crystal & symmetry & method & B$_{0}$ [GPa] \\
\hline
C$_{8}$H$_{20}$N$_{6}$O$_{4}$S$_{2}$ & P$\bar{1}$, no. 2 & r²SCAN+rVV10 & 18 \\